Relaxed structures from a DFT study of an O vacancy near the interface of orthorhombic Hf0.5Zr0.5O2(100) on amorphous Al2O3

They can include metastable forms and reference structures, such as a clean host or a free molecule. Learned potentials proposed many of the starting structures, and made any amorphous part.

A periodic cell (Al54Hf25O180Zr25, charge -1, net moment 1 μB), relaxed in HSE06:
284
Lattice="11.3069 0 0 0.0483 11.343 0 0 0 24.4208" pbc="T T T"
O 6.197 1.6 0.106
O 7.113 3.973 0.084
O 3.623 8.182 0.119
O 7.527 8.659 0.091
O 4.483 10.776 0.091
O 1.423 3.404 0.201
O 4.697 4.484 0.22
O 8.619 6.098 0.167
O 8.919 2.171 0.443
O 10.073 10.053 0.402
O 11.111 6.434 0.502
O 1.793 10.97 0.525
Zr 4.13 6.375 1.048
Zr 6.398 11.125 0.961
Zr 1.918 1.64 1.154
Zr 8.869 4.247 1.161
Zr 11.108 8.263 1.258
Hf 5.526 3.052 1.478
Hf 1.059 5.035 1.47
Hf 7.551 7.211 1.503
Hf 3.236 9.737 1.463
Hf 9.861 0.63 1.573
O 3.787 1.827 1.822
O 10.678 3.985 2.034
O 8.148 10.943 1.955
O 1.549 8.633 2.075
O 5.926 6.182 2.229
O 9.409 7.955 2.401
O 0.425 1.168 2.512
O 2.79 5.599 2.525
O 5.076 10.221 2.468
O 7.293 3.427 2.57
O 6.059 1.22 2.71
O 3.845 7.991 2.738
O 8.374 5.669 2.792
O 10.546 10.321 2.887
O 0.325 6.569 3.03
O 7.08 8.55 3.1
O 2.645 10.956 3.12
O 9.364 1.787 3.174
O 4.857 3.961 3.213
Zr 4.34 0.649 3.726
Zr 8.783 9.658 3.693
Zr 11.261 2.949 3.75
Zr 2.091 7.455 3.788
Zr 6.567 5.126 3.854
Hf 7.573 1.851 4.071
Hf 2.978 4.093 4.057
Hf 9.878 6.367 4.088
Hf 5.316 8.655 4.086
Hf 0.797 10.932 4.108
O 3.159 2.015 4.607
O 7.723 11.12 4.629
O 10.013 4.373 4.686
O 5.451 6.626 4.704
O 0.966 8.892 4.664
O 2.394 5.846 5.115
O 9.219 8.11 5.086
O 4.693 10.395 5.122
O 0.159 1.292 5.162
O 6.94 3.543 5.184
O 5.801 1.305 5.379
O 1.353 3.536 5.424
O 8.079 5.845 5.378
O 3.558 8.127 5.388
O 10.38 10.378 5.45
O 8.835 2.032 5.832
O 4.332 4.306 5.836
O 11.147 6.598 5.801
O 6.629 8.869 5.801
O 2.106 11.095 5.84
Zr 1.96 1.781 6.407
Zr 8.758 4.089 6.385
Zr 4.224 6.348 6.387
Zr 11.012 8.646 6.398
Zr 6.514 10.911 6.382
Hf 9.995 0.633 6.715
Hf 5.491 2.892 6.73
Hf 0.964 5.148 6.707
Hf 7.76 7.429 6.706
Hf 3.265 9.697 6.742
O 3.79 1.729 7.311
O 10.586 3.993 7.312
O 6.073 6.276 7.26
O 1.533 8.606 7.311
O 8.316 10.836 7.317
O 2.724 5.676 7.702
O 0.466 1.118 7.754
O 7.261 3.425 7.757
O 9.525 7.965 7.757
O 5.055 10.211 7.799
O 6.147 1.16 8.041
O 8.453 5.683 7.985
O 3.896 7.961 8.011
O 10.65 10.212 8.038
O 1.614 3.398 8.063
O 0.383 6.305 8.445
O 9.415 1.781 8.486
O 4.905 3.997 8.492
O 7.174 8.525 8.457
O 2.7 10.822 8.506
Zr 4.398 0.585 9.042
Zr 11.116 2.87 9.046
Zr 6.635 5.162 9.002
Zr 2.125 7.385 9.001
Zr 8.852 9.719 9.069
Hf 9.887 6.396 9.344
Hf 0.832 10.821 9.297
Hf 7.612 1.858 9.407
Hf 3.105 4.006 9.363
Hf 5.389 8.575 9.401
O 5.389 6.539 9.838
O 0.952 8.815 9.929
O 3.215 1.973 9.953
O 10.089 4.376 10.007
O 7.729 11.176 9.98
O 2.464 5.735 10.238
O 0.205 1.194 10.314
O 7.043 3.595 10.341
O 9.309 8.12 10.413
O 8.077 5.887 10.546
O 4.756 10.336 10.514
O 10.32 10.434 10.631
O 5.751 1.352 10.72
O 1.32 3.482 10.725
O 3.537 8.063 10.672
O 6.788 8.898 11.013
O 8.902 2.03 11.166
O 4.372 4.238 11.242
O 11.134 6.62 11.176
O 2.126 10.929 11.202
Zr 1.885 1.561 11.529
Zr 8.631 4.16 11.648
Zr 4.108 6.279 11.637
Zr 11.068 8.757 11.644
Zr 6.527 10.861 11.694
Hf 0.8 5.058 11.886
Hf 7.878 7.416 11.959
Hf 3.398 9.541 12.119
Hf 10.022 0.617 12.165
Hf 5.326 2.726 12.227
O 5.907 6.839 12.348
O 10.456 4.129 12.662
O 2.352 5.934 12.729
O 8.449 10.686 12.707
O 3.413 1.978 12.778
O 1.508 8.539 12.796
O 0.396 1.646 12.931
O 7.101 3.379 12.966
O 8.317 5.705 13.101
O 9.68 8.084 13.122
O 11.123 10.355 13.11
O 6.101 0.905 13.21
O 5.208 9.79 13.196
O 3.82 7.704 13.439
O 7.393 8.257 13.827
O 9.439 1.972 13.903
Al 10.974 2.983 13.947
O 1.368 3.881 13.914
Al 5.634 7.802 13.895
O 2.874 10.437 13.908
Al 2.112 7.163 14.05
Al 8.68 9.507 14.071
Al 2.881 2.899 14.204
O 4.405 3.792 14.16
Al 1.202 9.912 14.195
Al 7.93 2.722 14.355
O 0.309 6.374 14.476
Al 10.172 7.353 14.733
Al 6.401 0.316 14.836
Al 7.688 5.727 14.75
O 5.936 6.072 14.8
Al 4.218 9.94 15.013
Al 4.473 5.175 15.21
O 1.589 8.425 15.295
O 7.778 10.536 15.259
O 8.117 4.126 15.419
Al 0.966 4.966 15.408
O 2.757 5.82 15.357
O 10.04 9.048 15.391
O 7.02 1.793 15.483
O 5.277 8.517 15.5
O 2.308 2.105 15.564
O 10.815 3.859 15.598
O 0.775 10.969 15.639
O 8.916 6.604 15.732
O 5.066 11.317 15.807
Al 1.628 0.903 16.526
O 3.248 9.927 16.536
Al 11.015 9.954 16.585
Al 9.383 3.955 16.677
O 4.438 4.899 16.965
Al 6.117 8.141 17.011
Al 2.212 8.637 16.955
Al 8.208 10.289 16.953
Al 7.337 1.979 17.179
O 1.167 5.236 17.229
O 9.083 2.303 17.316
O 7.852 8.618 17.33
O 6.648 6.451 17.441
O 9.807 10.876 17.432
Al 2.918 5.665 17.494
Al 4.336 11.003 17.497
O 7.29 0.283 17.737
Al 8.559 6.872 17.674
O 0.439 1.35 17.781
O 6.449 3.227 17.848
O 3.093 7.383 17.781
O 0.718 9.167 17.813
O 2.776 0.634 17.855
Al 5.935 4.852 17.918
O 5.348 9.421 17.94
O 9.013 5.074 17.989
Al 10.078 1.146 18.286
O 10.328 7.158 18.262
Al 0.21 5.859 18.598
O 5.056 0.321 18.999
Al 1.63 1.082 19.183
O 3.107 5.345 19.315
Al 0.04 8.341 19.312
Al 6.88 0.119 19.448
O 1.214 7.006 19.485
Al 5.007 9.212 19.628
O 5.86 4.923 19.685
O 7.989 6.798 19.725
O 10.211 2.14 19.802
O 1.683 2.843 19.755
O 10.862 4.745 19.79
Al 3.054 7.244 19.778
O 8.823 0.201 19.941
O 5.001 7.472 19.872
O 3.228 9.197 19.854
Al 9.049 5.142 19.967
O 0.525 11.18 19.994
O 9.826 8.905 20.146
O 8.118 3.71 20.315
Al 3.055 3.882 20.265
Al 6.315 6.447 20.349
O 6.827 1.633 20.353
O 4.452 2.832 20.364
Al 0.099 3.216 20.437
O 6.42 10.037 20.355
O 2.754 0.536 20.506
Al 4.428 1.075 20.451
Al 6.281 3.376 20.521
Al 8.608 1.994 20.633
Al 10.252 10.586 20.678
Al 2.055 10.234 20.759
O 0.819 8.938 20.981
Al 8.91 7.696 21.165
O 9.32 5.988 21.576
O 3.032 7.175 21.811
O 2.511 4.303 21.95
O 4.993 0.289 21.961
O 7.73 8.711 22.033
O 0.231 2.769 22.145
O 6.423 6.246 22.084
Al 6.319 10.294 22.116
O 6.27 3.507 22.32
O 8.752 2.051 22.392
O 0.465 6.352 22.443
Al 0.265 8.108 22.422
O 2.781 10.094 22.424
O 10.28 10.567 22.428
O 5.291 8.886 22.544
Al 2.124 5.909 22.667
Al 3.591 8.553 22.815
Al 1.804 2.992 22.949
O 9.856 7.985 22.886
Al 3.636 0.14 23.113
Al 6.586 7.774 23.113
Al 10.059 5.988 23.308
O 2.737 1.603 23.388
Al 10.186 2.459 23.421
Al 6.062 4.973 23.426
Al 8.839 9.575 23.431
O 7.418 10.863 23.403
Al 7.352 2.485 23.463
O 10.02 4.209 23.779
O 0.801 8.918 23.849
Al 0.23 10.66 23.862
O 11.123 1.096 24.259
O 5.905 6.679 24.331
O 2.43 5.844 24.385

A periodic cell (Al54Hf25O180Zr25, charge -2), relaxed in HSE06:
284
Lattice="11.3069 0 0 0.0483 11.343 0 0 0 24.4208" pbc="T T T"
O 6.19 1.6 0.104
O 7.105 3.971 0.086
O 3.623 8.199 0.123
O 7.52 8.658 0.081
O 4.497 10.767 0.077
O 1.411 3.422 0.183
O 4.692 4.479 0.215
O 8.607 6.098 0.158
O 8.903 2.163 0.433
O 10.077 10.053 0.404
O 11.101 6.415 0.492
O 1.804 10.982 0.519
Zr 4.116 6.381 1.042
Zr 6.393 11.136 0.972
Zr 1.915 1.682 1.165
Zr 8.858 4.248 1.159
Zr 11.116 8.228 1.273
Hf 5.513 3.057 1.482
Hf 1.057 5.002 1.54
Hf 7.549 7.213 1.501
Hf 3.233 9.758 1.465
Hf 9.86 0.625 1.579
O 3.804 1.789 1.808
O 10.654 3.98 2.031
O 8.146 10.935 1.951
O 1.559 8.671 2.08
O 5.925 6.183 2.226
O 9.381 7.977 2.369
O 0.422 1.157 2.517
O 2.81 5.643 2.54
O 5.077 10.237 2.47
O 7.286 3.432 2.57
O 6.069 1.223 2.714
O 3.851 8.013 2.741
O 8.372 5.672 2.792
O 10.537 10.324 2.897
O 0.293 6.689 2.981
O 7.067 8.553 3.097
O 2.648 10.957 3.138
O 9.353 1.786 3.166
O 4.836 3.964 3.203
Zr 4.337 0.66 3.724
Zr 11.302 2.966 3.727
Zr 8.78 9.64 3.686
Zr 6.545 5.118 3.846
Zr 2.098 7.464 3.775
Hf 2.897 4.097 4.021
Hf 7.577 1.849 4.068
Hf 9.901 6.316 4.087
Hf 5.312 8.663 4.085
Hf 0.795 10.934 4.105
O 3.155 2.006 4.618
O 7.718 11.113 4.627
O 9.983 4.341 4.696
O 5.455 6.637 4.707
O 0.971 8.896 4.675
O 2.388 5.867 5.138
O 9.23 8.085 5.07
O 4.696 10.399 5.131
O 0.159 1.285 5.175
O 6.939 3.537 5.185
O 5.799 1.305 5.383
O 8.068 5.836 5.381
O 3.561 8.132 5.388
O 1.365 3.515 5.45
O 10.371 10.369 5.454
O 8.823 2.016 5.844
O 4.346 4.317 5.843
O 11.144 6.58 5.8
O 6.639 8.87 5.804
O 2.103 11.084 5.852
Zr 1.965 1.767 6.409
Zr 8.755 4.08 6.379
Zr 4.22 6.338 6.373
Zr 11.014 8.636 6.382
Zr 6.518 10.913 6.373
Hf 10.002 0.629 6.707
Hf 5.487 2.897 6.719
Hf 0.974 5.14 6.698
Hf 7.76 7.419 6.693
Hf 3.267 9.692 6.739
O 3.795 1.727 7.32
O 10.587 3.987 7.318
O 6.072 6.278 7.269
O 1.533 8.595 7.315
O 8.318 10.83 7.321
O 2.728 5.665 7.717
O 0.466 1.113 7.768
O 7.254 3.422 7.764
O 9.524 7.96 7.752
O 5.057 10.206 7.804
O 6.152 1.153 8.043
O 8.453 5.678 7.989
O 3.895 7.959 8.016
O 10.655 10.203 8.037
O 1.615 3.392 8.072
O 0.383 6.301 8.446
O 9.415 1.778 8.492
O 4.906 3.992 8.502
O 7.176 8.519 8.463
O 2.701 10.82 8.512
Zr 4.4 0.585 9.035
Zr 11.115 2.869 9.04
Zr 6.631 5.161 8.996
Zr 2.123 7.382 8.996
Zr 8.853 9.715 9.056
Hf 9.886 6.395 9.335
Hf 0.83 10.821 9.293
Hf 7.609 1.859 9.399
Hf 3.102 4.011 9.358
Hf 5.388 8.574 9.394
O 5.386 6.538 9.845
O 0.955 8.815 9.933
O 3.219 1.974 9.958
O 10.089 4.376 10.012
O 7.733 11.175 9.982
O 2.46 5.734 10.247
O 0.202 1.19 10.325
O 7.039 3.592 10.349
O 9.31 8.117 10.412
O 8.075 5.885 10.547
O 4.759 10.334 10.52
O 10.32 10.431 10.63
O 5.754 1.35 10.717
O 1.321 3.48 10.728
O 3.536 8.063 10.677
O 6.787 8.896 11.02
O 8.902 2.031 11.171
O 4.372 4.241 11.25
O 11.134 6.62 11.178
O 2.13 10.928 11.209
Zr 1.891 1.562 11.526
Zr 8.634 4.159 11.645
Zr 4.109 6.281 11.638
Zr 11.069 8.755 11.638
Zr 6.535 10.86 11.688
Hf 0.804 5.059 11.881
Hf 7.88 7.414 11.956
Hf 3.403 9.543 12.117
Hf 10.031 0.619 12.155
Hf 5.333 2.727 12.215
O 5.909 6.837 12.353
O 10.46 4.13 12.664
O 2.351 5.936 12.733
O 8.453 10.687 12.705
O 3.419 1.98 12.778
O 1.509 8.538 12.799
O 0.402 1.647 12.933
O 7.101 3.38 12.969
O 8.321 5.704 13.102
O 9.68 8.083 13.121
O 11.124 10.354 13.109
O 6.104 0.904 13.206
O 5.211 9.788 13.207
O 3.822 7.704 13.444
O 7.396 8.256 13.827
O 9.444 1.972 13.904
Al 10.978 2.983 13.946
O 1.371 3.882 13.918
Al 5.637 7.805 13.896
O 2.875 10.436 13.91
Al 2.113 7.166 14.051
Al 8.684 9.507 14.066
Al 2.884 2.898 14.203
O 4.405 3.793 14.168
Al 1.204 9.91 14.191
Al 7.934 2.72 14.353
O 0.308 6.375 14.482
Al 10.168 7.35 14.731
Al 6.402 0.312 14.829
Al 7.69 5.723 14.75
O 5.938 6.07 14.804
Al 4.221 9.938 15.011
Al 4.472 5.177 15.213
O 1.59 8.425 15.297
O 7.779 10.532 15.256
O 8.122 4.123 15.419
Al 0.968 4.967 15.408
O 2.757 5.823 15.358
O 10.04 9.045 15.39
O 7.025 1.786 15.478
O 5.28 8.514 15.505
O 2.307 2.101 15.561
O 10.818 3.857 15.601
O 0.774 10.966 15.636
O 8.913 6.603 15.733
O 5.069 11.316 15.807
Al 1.623 0.902 16.523
O 3.251 9.925 16.535
Al 11.016 9.951 16.582
Al 9.386 3.949 16.68
Al 8.208 10.286 16.95
O 4.436 4.902 16.967
Al 6.115 8.14 17.018
Al 2.214 8.638 16.957
Al 7.339 1.976 17.175
O 1.169 5.237 17.23
O 9.084 2.296 17.319
O 7.851 8.617 17.332
O 6.647 6.451 17.443
O 9.806 10.871 17.426
Al 2.919 5.669 17.5
Al 4.336 11.004 17.498
O 7.288 0.28 17.732
Al 8.559 6.87 17.68
O 2.774 0.633 17.849
O 0.433 1.345 17.779
O 6.45 3.23 17.829
O 3.097 7.386 17.782
O 0.72 9.169 17.812
Al 5.935 4.851 17.918
O 5.348 9.422 17.947
O 9.02 5.073 17.987
Al 10.073 1.134 18.299
O 10.329 7.162 18.259
Al 0.209 5.863 18.596
O 5.055 0.332 18.995
Al 1.627 1.083 19.179
O 3.108 5.348 19.317
Al 0.041 8.345 19.315
Al 6.877 0.124 19.444
O 1.216 7.01 19.48
Al 5.01 9.21 19.636
O 1.684 2.847 19.746
O 5.862 4.92 19.683
O 7.994 6.796 19.721
O 10.215 2.15 19.799
O 10.866 4.75 19.79
Al 3.054 7.245 19.791
O 8.837 0.209 19.921
O 5.005 7.47 19.869
O 3.23 9.198 19.854
Al 9.054 5.146 19.975
O 0.523 11.18 19.988
O 9.825 8.908 20.142
O 6.834 1.638 20.343
O 8.119 3.716 20.313
Al 3.055 3.885 20.268
Al 6.32 6.445 20.349
O 4.453 2.834 20.363
Al 0.103 3.222 20.438
O 6.421 10.045 20.355
O 2.751 0.536 20.496
Al 4.424 1.077 20.454
Al 6.284 3.378 20.532
Al 8.613 2.001 20.632
Al 10.256 10.586 20.683
Al 2.055 10.236 20.761
O 0.818 8.94 20.979
Al 8.916 7.7 21.176
O 9.324 5.991 21.576
O 3.028 7.18 21.81
O 2.506 4.311 21.942
O 4.989 0.289 21.957
O 7.725 8.709 22.025
O 0.231 2.767 22.139
O 6.425 6.241 22.079
Al 6.317 10.295 22.122
O 6.275 3.504 22.323
O 8.752 2.045 22.385
O 0.467 6.355 22.437
Al 0.267 8.111 22.428
O 2.782 10.102 22.42
O 10.289 10.572 22.428
O 5.288 8.882 22.528
Al 2.123 5.913 22.681
Al 3.587 8.559 22.822
Al 1.801 2.999 22.946
O 9.855 7.994 22.878
Al 3.634 0.147 23.123
Al 6.583 7.772 23.111
Al 10.066 5.982 23.321
O 2.749 1.62 23.372
Al 10.183 2.454 23.423
Al 6.058 4.971 23.432
Al 8.841 9.58 23.442
O 7.423 10.866 23.397
Al 7.362 2.479 23.477
O 9.998 4.201 23.765
O 0.809 8.914 23.853
Al 0.24 10.659 23.88
O 11.12 1.099 24.264
O 5.897 6.678 24.323
O 2.445 5.851 24.388
